Computed values

With PET-OMat-S (machine-learned potential), we obtain for ordered CdS$_{0.2}$Se$_{0.6}$Te$_{0.2}$ in Imm2 a shear modulus (Hill average) of 15.38 GPa, a Young's modulus (Hill average) of 41.31 GPa, a Poisson's ratio (Hill average) of 0.343, a longitudinal speed of sound in a polycrystal of 3.500 km/s, a transverse speed of sound in a polycrystal of 1.712 km/s and an elastic Debye temperature of 183.6 K.
Calculations on PtAu in R-3m with r2SCAN meta-GGA yield a lattice constant a of 2.830 Å, a lattice constant c of 14.09 Å, a density of 19.98 g/cm³, a mean distance to the nearest neighbour of 2.830 Å and a mean distance from Pt to its 12 nearest neighbours of 2.846 Å.